First-principles data

[r2SCAN+rVV10] a-Hf–Si–O–N (30.6 at.% Hf, 7.7 at.% Si, 32.1 at.% O and 29.6 at.% N) (remark: a learned potential made the glass): density = 8.768 g/cm³, Young's modulus = 154.547 GPa, mean coordination of the cations = 5.592, mean bond length = 2.079 Å, formation energy = -2.569 eV/atom
[r2SCAN+rVV10] a-In–Zn–W–O (29.7 at.% In, 8 at.% Zn, 2.4 at.% W and 59.8 at.% O) (remark: a learned potential made the glass): density = 6.842 g/cm³, Young's modulus = 102.292 GPa, mean coordination of the cations = 5.399, mean bond length = 2.120 Å, formation energy = -1.797 eV/atom
[a learned potential] a-Si–Ta–O–N (22.3 at.% Si, 10 at.% Ta, 63.6 at.% O and 4.1 at.% N): density = 3.760 g/cm³, number density = 64.404 atoms/nm³, mean coordination of the cations = 4.330
[r2SCAN+rVV10] a-Ge₂Se₃ (remark: a learned potential made the glass): density = 4.45 g/cm³
[r2SCAN meta-GGA] FeWB amorphous alloy (atomic ratio Fe:W:B = 70:6:24) (remark: a learned potential made the glass): density = 8.313 g/cm³, mean coordination = 12.09, mean bond length = 2.467 Å, formation energy = 0.030 eV/atom
[r2SCAN+rVV10] a-Ti–Hf–O (29.3 at.% Ti, 4 at.% Hf and 66.7 at.% O) (remark: a learned potential made the glass): density = 4.608 g/cm³, Young's modulus = 128.788 GPa, mean coordination of the cations = 5.747, mean bond length = 1.960 Å, formation energy = -3.350 eV/atom
[r2SCAN+rVV10] a-Si–Ge–Sr–O (18.5 at.% Si, 9.1 at.% Ge, 8.7 at.% Sr and 63.8 at.% O) (remark: a learned potential made the glass): density = 3.324 g/cm³, Young's modulus = 63.841 GPa, mean coordination of the cations = 4.773, mean bond length = 1.994 Å, formation energy = -2.740 eV/atom
[r2SCAN+rVV10] a-Hf–Al–O (21.7 at.% Hf, 13.9 at.% Al and 64.3 at.% O) (remark: a learned potential made the glass): density = 7.558 g/cm³, Young's modulus = 151.498 GPa, mean coordination of the cations = 5.653, mean bond length = 2.008 Å, formation energy = -3.546 eV/atom
[r2SCAN meta-GGA] FeCoB amorphous alloy (atomic ratio Fe:Co:B = 67:12:21) (remark: a learned potential made the glass): density = 7.49 g/cm³
[r2SCAN+rVV10] amorphous Ge43Te36S21 (remark: a learned potential made the glass): density = 4.757 g/cm³, Young's modulus = 26.533 GPa, mean coordination = 2.823, mean bond length = 2.542 Å, formation energy = -0.045 eV/atom
[r2SCAN+rVV10] amorphous Hf49Ta23Mg17Al11 oxide (remark: a learned potential made the glass): density = 7.80 g/cm³
[r2SCAN meta-GGA] amorphous Co58B33Mn9 (remark: a learned potential made the glass): density = 7.71 g/cm³
[r2SCAN meta-GGA] ZrNi amorphous alloy (atomic ratio Zr:Ni = 62:38) (remark: a learned potential made the glass): density = 7.20 g/cm³
[r2SCAN+rVV10] amorphous Si52Mg37Al11 oxide (remark: a learned potential made the glass): density = 2.69 g/cm³
[r2SCAN+rVV10] amorphous As18Se43S39 (remark: a learned potential made the glass): density = 3.47 g/cm³
[r2SCAN+rVV10] a-Bi–Al–Te–O (4.5 at.% Bi, 2.8 at.% Al, 27.3 at.% Te and 65.5 at.% O) (remark: a learned potential made the glass): density = 5.819 g/cm³, Young's modulus = 44.662 GPa, mean coordination of the cations = 4.274, mean bond length = 2.014 Å, formation energy = -1.277 eV/atom